First-principles data

[r²SCAN] N-terminated rock-salt TaN(111) / MnP-type NiSi(010) junction, lower crystal first, 10:3 ratio of surface cells, max. strain 1.7%, 7° between close-packed directions of adjacent crystals (remark: an idealized interface; a layer is distorted or partly rebuilt): interlayer spacing (between the lower TaN and the upper NiSi) = 1.53 Å, shortest Ta-Ni distance (between the lower TaN and the upper NiSi) = 2.59 Å
[r²SCAN] the bcc V(110) / hcp Ru(0001) junction, listed from the bottom up, strained by up to 2.5%, close-packed rows parallel (remark: an idealized interface): interlayer spacing (between the lower V and the upper Ru) = 2.12 Å, shortest V-Ru distance (between the lower V and the upper Ru) = 2.45 Å